At the DFT-r2SCAN level, Nb5VN10 (Cm, #8) shows a mass per unit volume of 5.43 g/cm³, an E_hull (compound itself excluded from the hull) of 62 meV per atom and an E_coh of 6.30 eV atom⁻¹.

At the r2SCAN+rVV10 level, BiSbTe3 (R3m, #160) shows a mass per unit volume of 6.98 g/cm³, an E_hull (compound itself excluded from the hull) of 0 meV per atom and an E_coh of 2.77 eV atom⁻¹.